DFT results

A pair made of Se incorporated on the As sublattice and a vacant Ga site in zincblende gallium arsenide (F-43m) (charge state 0, S = 1, approximately Cs symmetry) was studied in r²SCAN on HSE06 geometries (remark: the ground state is unsure), where its total arsenic spin population equals 1.70 electrons, its total gallium spin population equals 0.28 electrons and its total selenium spin population equals 0.02 electrons. Within r²SCAN on HSE06 geometries, As on Si's site next to Zr on Si's site in α-quartz SiO2 (P3221) (charge 0, spin 1/2, about C1 symmetry) (remark: this charge is never the stable one) is found to have a total arsenic spin population of 0.42 electrons, a total oxygen spin population of 0.56 electrons, a total silicon spin population of 0.02 electrons and a total zirconium spin population of 0.00 electrons.